DFT results

B2GP-PLYP-D3(BJ)//ωB97X-D3(BJ) gives gas-phase SnH(OH)2⁺ production via e⁻ + SnH(OH)3 → SnH(OH)2⁺ + OH + 2e⁻ (remark: not checked against measurements) a thermochemical threshold E_th(0 K) of 11.52 eV.
LC-ωPBE-D3(BJ)/SMD//B3LYP-D4 with no outer waters gives the aqueous conversion of [Cu(C2H8N2)2(H2O)2]²⁺ (octahedral, doublet, ligand bound by 4 amine N) to [Cu(C2H8N2)2]²⁺ (square planar, doublet, ligand bound by 4 amine N) (balanced by liquid water; ligand, in any protonation state: ethylenediamine) (remark: not checked against measurements) a standard-state Gibbs free energy change (25 °C) of -2.5 kJ/mol.
DFT-r2SCAN gives polar orthorhombic (Pca21) Hf0.5Zr0.5O2 with Sc on 6.25% of the cation sites and Ta on 6.25% of the cation sites (zero stress, single Hf14Zr14Sc2Ta2O64 SQS, homogeneous polarization switching via Pbcm, O ions crossing the cation planes) (remark: not checked against measurements) a polarization switching barrier of 157.0 meV per formula unit, a ΔE(reversed − initial), same dopant site occupancy of 0.8 meV per formula unit and a half of the polarisation reversal 2P_s along the c-axis of 68.9 μC/cm2.
BEEF-vdW on rev-vdW-DF2 geometries predicts that an ordered monolayer of the aminosilane C15H35NSi (O-H* + R-SiMe2(NMe2) → O-SiMe2R* + HNMe2, R = undecyl) on hydroxyl-terminated α-Al2O3(0001) (bridging OH, 15.3 nm⁻²) (grafting density 3.41 molecules/nm², 2 per simulation cell) (remark: not checked against measurements) has a ΔE_rxn per molecule (vs uncoated surface + gas, negative if favourable) of 0.52 eV.